Computed values

With r2SCAN, we obtain for a Zn atom (bonded to 4 O; 3.75 Å from the defect) at an O vacancy (charge 0; the missing O was bonded to 3 In; nearest metals In at 1.3 Å, In at 1.7 Å, In at 3.4 Å, Zn at 3.5 Å and In at 3.5 Å) in amorphous In-Zn oxide (In:Zn = 2:1) (remark: such values missed their lab check; a learned potential made the glass; the structure isn't a minimum in HSE06; it may ionize in a larger cell; includes a lasting rearrangement of the glass) a ⁶⁷Zn NQCC (C_Q) of 22.4 MHz and a quadrupole asymmetry parameter η of 0.77.
With r2SCAN, we obtain for a Zn atom (bonded to 4 O; 3.99 Å from the defect) at an O vacancy holding one H (charge -1; as H on metal; the missing O was bonded to 1 In and 2 Zn; nearest metals Zn at 1.2 Å, In at 1.8 Å, Zn at 2.0 Å, Zn at 3.2 Å and Zn at 3.3 Å) in amorphous In-Ga-Zn oxide (In:Ga:Zn = 2:1:3) (remark: such values missed their lab check; a learned potential made the glass; it may ionize in a larger cell; metals trap two of the electrons, and in HSE06 such forms are almost never as stable as charge +1) a ⁶⁷Zn NQCC (C_Q) of 30.9 MHz and a quadrupole asymmetry parameter η of 0.30.
With HSE06 on r2SCAN geometries, we obtain for a Zn atom (bonded to 4 O; 2.62 Å from the defect) at interstitial H (charge -1; as a hydroxyl; nearest metals Zn at 2.6 Å, In at 2.7 Å, In at 3.0 Å, In at 3.1 Å and In at 3.1 Å) in amorphous In-Ga-Zn-O (In:Ga:Zn = 2:1:1) (remark: such values missed their lab check; a learned potential made the glass; metals trap two of the electrons, and in HSE06 such forms are almost never as stable as charge +1; includes a lasting rearrangement of the glass) a ⁶⁷Zn NQCC (C_Q) of 18.5 MHz.
Calculations on a Zn atom (with a share of the trapped electrons; neighbours O at 1.93, 1.95 and 2.40 Å; nearest metal Ga at 2.42 Å; 1.56 Å from the defect) at an O vacancy with one H 2.0 Å away (charge -1; as H on metal; the missing O was bonded to 1 In, 1 Ga and 1 Zn; the metals nearest to the vacant site are Zn at 1.6 Å, Ga at 1.7 Å, In at 2.3 Å, Zn at 3.4 Å and In at 3.4 Å) in amorphous In-Ga-Zn-O (In:Ga:Zn = 5:1:6) with HSE06 on r2SCAN geometries (remark: such values missed their lab check; a learned potential made the glass; it may ionize in a larger cell; metals trap two of the electrons, and in HSE06 such forms are almost never as stable as charge +1) yield a ⁶⁷Zn NQCC (C_Q) of 34.3 MHz and a quadrupole asymmetry parameter η of 0.39.
Calculations on a Zn atom (bonded to 4 O at 1.96 to 2.07 Å) in amorphous In-Ga-Zn-O (In:Ga:Zn = 1:3:6) (non-defective cell, melt-quench realization 6) with r2SCAN (remark: such values missed their lab check; a learned potential made the glass; the sign means little, as η is near 1) yield a ⁶⁷Zn NQCC (C_Q) of 16.7 MHz and a quadrupole asymmetry parameter η of 0.98.
With r2SCAN, we obtain for a Zn atom (bonded to 4 O at 1.95 to 2.04 Å) in amorphous ternary oxide containing gallium and zinc in a mole ratio of 1 to 2 (non-defective cell, melt-quench realization 7) (remark: such values missed their lab check; a learned potential made the glass) a ⁶⁷Zn NQCC (C_Q) of 20.1 MHz and a quadrupole asymmetry parameter η of 0.42.
Calculations on a Zn atom (bonded to 4 O; 3.03 Å from the defect) at interstitial H (charge -1; as H on metal; nearest metals Zn at 1.7 Å, Ga at 1.8 Å, Zn at 2.2 Å, Zn at 3.0 Å and Zn at 3.1 Å) in amorphous ternary oxide containing gallium and zinc in a mole ratio of 1 to 5 with HSE06 on r2SCAN geometries (remark: such values missed their lab check; a learned potential made the glass; usually not the lowest form at this charge) yield a ⁶⁷Zn NQCC (C_Q) of 14.6 MHz.
Calculations on a Zn atom (bonded to 4 O at 1.93 to 2.01 Å) in amorphous ternary oxide containing indium and zinc in a mole ratio of 1 to 2 (non-defective cell, melt-quench realization 4) with r2SCAN (remark: such values missed their lab check; a learned potential made the glass) yield a ⁶⁷Zn NQCC (C_Q) of -18.0 MHz and a quadrupole asymmetry parameter η of 0.72.
With r2SCAN, we obtain for a Zn atom (bonded to 4 O; 2.53 Å from the defect) at an O vacancy holding two H (charge 0; as two H on metals; the missing O was bonded to 3 In; nearest metals In at 1.9 Å, In at 2.3 Å, In at 2.4 Å, Zn at 3.2 Å and Zn at 3.3 Å) in amorphous ternary oxide containing indium and zinc in a mole ratio of 1 to 1 (remark: such values missed their lab check; a learned potential made the glass; includes a lasting rearrangement of the glass) a ⁶⁷Zn NQCC (C_Q) of 20.8 MHz and a quadrupole asymmetry parameter η of 0.73.
With HSE06 on r2SCAN geometries, we obtain for a Zn atom (bonded to 4 O at 1.94 to 2.17 Å) in amorphous ternary oxide containing indium and zinc in a mole ratio of 1 to 3 (non-defective cell, melt-quench realization 5) (remark: such values missed their lab check; a learned potential made the glass) a ⁶⁷Zn NQCC (C_Q) of 26.8 MHz.
With LAK on r2SCAN geometries, we obtain for a Zn atom (bonded to 4 O; 3.28 Å from the defect) at an O vacancy holding one H (charge +1; as H on metal; the missing O was bonded to 1 Ga and 2 Zn; nearest metals Ga at 1.8 Å, Zn at 2.1 Å, Zn at 2.8 Å, Zn at 3.2 Å and Zn at 3.3 Å) in amorphous In-Ga-Zn-O (In:Ga:Zn = 1:1:4) (remark: such values missed their lab check; a learned potential made the glass) a ⁶⁷Zn NQCC (C_Q) of -16.4 MHz.
With r2SCAN, we obtain for a Zn atom (bonded to 4 O at 1.93 to 2.08 Å) in amorphous ternary oxide containing indium and zinc in a mole ratio of 1 to 5 (non-defective cell, melt-quench realization 4) (remark: such values missed their lab check; a learned potential made the glass; the sign means little, as η is near 1) a ⁶⁷Zn NQCC (C_Q) of 23.6 MHz and a quadrupole asymmetry parameter η of 0.93.
Calculations on a Zn atom (bonded to 4 O; 3.00 Å from the defect) at an O vacancy (charge +2; the missing O was bonded to 2 In and 2 Zn; nearest metals In at 2.1 Å, Zn at 2.4 Å, In at 2.6 Å, Zn at 2.8 Å and Zn at 2.8 Å) in amorphous In-Ga-Zn-O (In:Ga:Zn = 5:1:3) with r2SCAN (remark: such values missed their lab check; a learned potential made the glass; includes a lasting rearrangement of the glass) yield a ⁶⁷Zn NQCC (C_Q) of -20.7 MHz and a quadrupole asymmetry parameter η of 0.38.
With r2SCAN, we obtain for a Zn atom (bonded to 4 O at 1.92 to 2.09 Å) in amorphous Ga-Zn oxide (Ga:Zn = 2:1) (defect-free, quenched sample 8) (remark: such values missed their lab check; a learned potential made the glass) a ⁶⁷Zn NQCC (C_Q) of 22.2 MHz and a quadrupole asymmetry parameter η of 0.04.
With r2SCAN, we obtain for a Zn atom (bonded to 4 O at 1.96 to 2.12 Å) in amorphous Ga-Zn oxide (Ga:Zn = 1:1) (defect-free, quenched sample 8) (remark: such values missed their lab check; a learned potential made the glass) a ⁶⁷Zn NQCC (C_Q) of -17.8 MHz and a quadrupole asymmetry parameter η of 0.85.
Calculations on a Zn atom (bonded to 5 O; to 4 O without the defect; 3.84 Å from the defect) at interstitial H (charge -1; as a hydroxyl; nearest metals In at 2.5 Å, In at 2.6 Å, In at 2.7 Å, In at 2.7 Å and In at 3.0 Å) in amorphous In-Ga-Zn-O (In:Ga:Zn = 10:1:1) with r2SCAN (remark: such values missed their lab check; a learned potential made the glass; it may ionize in a larger cell; metals trap two of the electrons, and in HSE06 such forms are almost never as stable as charge +1; includes a lasting rearrangement of the glass) yield a ⁶⁷Zn NQCC (C_Q) of -9.6 MHz and a quadrupole asymmetry parameter η of 0.60.
Calculations on a Zn atom (bonded to 5 O; 3.24 Å from the defect) at an O vacancy (charge 0; the missing O was bonded to 2 In, 1 Ga and 1 Zn; nearest metals Zn at 1.5 Å, Ga at 1.6 Å, In at 2.7 Å, In at 2.7 Å and Zn at 3.2 Å) in amorphous In-Ga-Zn oxide (In:Ga:Zn = 2:1:2) with LAK on r2SCAN geometries (remark: such values missed their lab check; a learned potential made the glass) yield a ⁶⁷Zn NQCC (C_Q) of -5.6 MHz.
Calculations on a Zn atom (with a share of the trapped electrons; neighbours O at 1.94, 1.96 and 2.06 Å; nearest metal In at 2.65 Å; 4.12 Å from the defect) at interstitial H (charge -1; as a hydroxyl; nearest metals In at 2.5 Å, In at 2.6 Å, In at 2.6 Å, In at 2.8 Å and In at 2.9 Å) in amorphous ternary oxide containing indium and zinc in a mole ratio of 5 to 1 with LAK on r2SCAN geometries (remark: such values missed their lab check; a learned potential made the glass; it may ionize in a larger cell; metals trap two of the electrons, and in HSE06 such forms are almost never as stable as charge +1) yield a ⁶⁷Zn NQCC (C_Q) of -17.5 MHz and a quadrupole asymmetry parameter η of 0.23.
With LAK on r2SCAN geometries, we obtain for a Zn atom (bonded to 3 O; to 4 O without the defect; 2.57 Å from the defect) at an O vacancy holding one H (charge +1; as H on metal; the missing O was bonded to 3 In and 1 Zn; nearest metals In at 2.1 Å, In at 2.2 Å, Zn at 2.6 Å, In at 2.7 Å and Zn at 2.9 Å) in amorphous In-Ga-Zn-O (In:Ga:Zn = 3:1:1) (remark: such values missed their lab check; a learned potential made the glass) a ⁶⁷Zn NQCC (C_Q) of 47.9 MHz.
Calculations on a Zn atom (bonded to 4 O; 3.07 Å from the defect) at an O vacancy with one H 2.2 Å away (charge -1; as H on metal; the missing O was bonded to 2 Ga and 1 Zn; the metals nearest to the vacant site are Ga at 1.6 Å, Zn at 1.7 Å, Ga at 2.7 Å, Zn at 3.1 Å and Zn at 3.2 Å) in amorphous In-Ga-Zn-O (In:Ga:Zn = 1:1:2) with HSE06 on r2SCAN geometries (remark: such values missed their lab check; a learned potential made the glass; metals trap two of the electrons, and in HSE06 such forms are almost never as stable as charge +1; includes a lasting rearrangement of the glass) yield a ⁶⁷Zn NQCC (C_Q) of -21.8 MHz.
Calculations on a Zn atom (bonded to 4 O; 3.36 Å from the defect) at interstitial H (charge -1; as H on metal; nearest metals Zn at 1.8 Å, In at 2.0 Å, Zn at 2.6 Å, Ga at 2.8 Å and Ga at 2.9 Å) in amorphous In-Ga-Zn oxide (In:Ga:Zn = 1:3:2) with LAK on r2SCAN geometries (remark: such values missed their lab check; a learned potential made the glass; usually not the lowest form at this charge) yield a ⁶⁷Zn NQCC (C_Q) of 52.0 MHz.
Calculations on a Zn atom (bonded to 4 O at 1.90 to 1.97 Å) in amorphous In-Ga-Zn-O (In:Ga:Zn = 2:3:1) (non-defective cell, melt-quench realization 3) with HSE06 on r2SCAN geometries (remark: such values missed their lab check; a learned potential made the glass) yield a ⁶⁷Zn NQCC (C_Q) of 24.1 MHz.
With LAK on r2SCAN geometries, we obtain for a Zn atom (bonded to 3 O; to 4 O without the defect; 1.64 Å from the defect) at an O vacancy (charge 0; the missing O was bonded to 1 In, 1 Ga and 1 Zn; nearest metals Ga at 1.6 Å, Zn at 1.6 Å, In at 1.9 Å, Ga at 3.5 Å and Ga at 3.6 Å) in amorphous InGaZnO₄ quenched at 3 K/ps (remark: such values missed their lab check; a learned potential made the glass) a ⁶⁷Zn NQCC (C_Q) of -10.6 MHz.